| crystal | space group | case | theory | remark | result |
|---|---|---|---|---|---|
| AgAu3 | #139 | - | hybrid DFT (HSE06) | - | average DOS within approximately ±0.2 eV of the Fermi level 0.239 states/eV per atom; average Fermi velocity 14.66 10⁵ m/s |
| CuInGa3 | P21/m | (010) surface, 5.8 Å film | DFT-LDA | - | average DOS within approximately ±0.2 eV of the Fermi level 0.398 states/eV per atom |
| Ni4SrP2 | #65 | - | DFT (r2SCAN) | - | average DOS within approximately ±0.2 eV of the Fermi level 0.804 states/eV per atom |
| Al2CuAg2(11-20) surface | #160 | 7.1 Å thick | hybrid DFT (HSE06) | - | average DOS within approximately ±0.2 eV of the Fermi level 0.286 states/eV per atom |
| Ag3Au4 | #71 | - | hybrid DFT (HSE06) | - | average DOS within approximately ±0.2 eV of the Fermi level 0.232 states/eV per atom |
| MoTa4 | #166 | - | TM | - | average DOS within approximately ±0.2 eV of the Fermi level 1.087 states/eV per atom |
| Ga2SrSi2 | #164 | - | MS-PBEl | - | average DOS within approximately ±0.2 eV of the Fermi level 0.154 states/eV per atom |
| HfTa2NbN4 | P3m1 | (11-20) surface, 6.0 Å film | hybrid DFT (HSE06) | - | average DOS within approximately ±0.2 eV of the Fermi level 0.367 states/eV per atom |
| ZrY2Sb3(110) surface | #139 | 12.0 Å thick | DFT (PBEsol) | - | average DOS within approximately ±0.2 eV of the Fermi level 0.333 states/eV per atom |
| Au5Ag2Al | Pbam | (100) surface, 11.2 Å film | MGGAC | doubtful | average DOS within approximately ±0.2 eV of the Fermi level 0.254 states/eV per atom |
| In2Sc6N(111) surface | #225 | 10.3 Å thick | hybrid DFT (HSE06) | - | average DOS within approximately ±0.2 eV of the Fermi level 0.728 states/eV per atom |
| FeSrB(100) surface | #129 | 7.4 Å thick | DFT (r2SCAN) | - | average DOS within approximately ±0.2 eV of the Fermi level 0.711 states/eV per atom; degree of spin polarisation around EF -7.46 %; maximum local spin moment 1.936 Bohr magnetons |
| AgCoZr4 | #123 | - | DFT (PBEsol) | - | average DOS within approximately ±0.2 eV of the Fermi level 0.698 states/eV per atom; degree of spin polarisation around EF -11.42 %; Hill shear modulus 45.80 GPa; Young's modulus (Voigt–Reuss–Hill average) 122.0 GPa; elastic constant C11 193.5 GPa; elastic constant C12 77.92 GPa |
| Al4Ni3Rh(110) surface | #123 | 8.2 Å thick | hybrid DFT (HSE06) | - | average DOS within approximately ±0.2 eV of the Fermi level 0.338 states/eV per atom |
| Ga5Hf2(100) surface | #127 | 14.0 Å thick | DFT (PBEsol) | - | average DOS within approximately ±0.2 eV of the Fermi level 0.695 states/eV per atom |
| W2La3N6(101) surface | #139 | 11.7 Å thick | DFT (PBEsol) | - | average DOS within approximately ±0.2 eV of the Fermi level 0.250 states/eV per atom |
| ThPt2B2C | I4/mmm | - | hybrid DFT (HSE06) | - | average DOS within approximately ±0.2 eV of the Fermi level 0.329 states/eV per atom |
| GaZn2Au2Sc(11-20) surface | #164 | 6.7 Å thick | DFT (r2SCAN) | - | average DOS within approximately ±0.2 eV of the Fermi level 0.430 states/eV per atom |
| SnIrS4 | #12 | - | rVV10 | - | average DOS within approximately ±0.2 eV of the Fermi level 0.769 states/eV per atom; Hill shear modulus 16.93 GPa; Young's modulus (Voigt–Reuss–Hill average) 45.47 GPa; Poisson's ratio (Hill) 0.343 |
| GaCuDy2 | #123 | - | PBEsol+SOC | not the ground state | average DOS within approximately ±0.2 eV of the Fermi level 4.000 states/eV per atom; maximum local spin moment 4.515 Bohr magnetons; maximum absolute local orbital moment 3.274 Bohr magnetons |
| MgZn2Al2 | I4/mmm | (100) surface, 7.7 Å film | HSEsol | doubtful | average DOS within approximately ±0.2 eV of the Fermi level 0.321 states/eV per atom |
| Al2Pd5La(100) surface | #139 | 10.4 Å thick | DFT (r2SCAN) | - | average DOS within approximately ±0.2 eV of the Fermi level 0.411 states/eV per atom |
| IrMgGe | #129 | - | r2SCAN+rVV10 | - | average DOS within approximately ±0.2 eV of the Fermi level 0.393 states/eV per atom |
| Zn6AuPd2(10-10) surface | #189 | 12.7 Å thick | DFT (r2SCAN) | - | average DOS within approximately ±0.2 eV of the Fermi level 0.313 states/eV per atom |
| NaReF6 | Fm-3m | - | DFT (PBEsol) | - | average DOS within approximately ±0.2 eV of the Fermi level 0.968 states/eV per atom; degree of spin polarisation around EF 100 %; maximum local spin moment 1.078 Bohr magnetons |
| TiTaSi2 | - | (11-20) film, thickness ≈ 7 Å, indexed as {110} in the underlying cubic cell, C substituted for the outermost Si | r2SCAN+rVV10 | - | average DOS within approximately ±0.2 eV of the Fermi level 0.541 states/eV per atom |
| Rh2ScSi2(100) surface | #139 | 7.9 Å thick | hybrid DFT (HSE06) | - | average DOS within approximately ±0.2 eV of the Fermi level 0.317 states/eV per atom |
| Sc4IrCu2Al | R-3m | (10-10) surface, 6.6 Å film | DFT (PBEsol) | - | average DOS within approximately ±0.2 eV of the Fermi level 0.725 states/eV per atom |
| ordered Ta0.2Nb0.8Mn(101) surface | #123 | 11.9 Å thick | DFT (r2SCAN) | - | average DOS within approximately ±0.2 eV of the Fermi level 0.565 states/eV per atom |
| LaRhNiGa2 | P4/nmm | (100) surface, 4.3 Å film | hybrid DFT (HSE06) | doubtful | average DOS within approximately ±0.2 eV of the Fermi level 0.322 states/eV per atom |
| Pd5Fe2(001) surface | #15 | 7.0 Å thick | DFT (PBEsol) | - | average DOS within approximately ±0.2 eV of the Fermi level 0.893 states/eV per atom; degree of spin polarisation around EF -57.91 % |
| Ga2Cu4Au5(100) surface | #12 | 4.3 Å thick | DFT-LDA | doubtful | average DOS within approximately ±0.2 eV of the Fermi level 0.277 states/eV per atom |